bare NiSi(010), in the setting Pnma, whose b is the shortest axis, surface Ni atom (bonded to 5 Si, and to Cr of the adsorbate; 0.1 Å above the adsorbate-free surface's top heavy atom) beside reacted Cr(CO)6 (split into C5CrO5 (on Ni and Si) and CO (on Ni)), coverage 0.89 per nm²
functional: RPBE ΔSCF on r2SCAN+rVV10 geometries
remark: its lab check passed, but had no case like this; the thin slab distorts; the surface is metastable, as it has a lower form; other products may be lower
Ni 2p3/2 relative binding energy (substrate line set to zero): -0.73 eV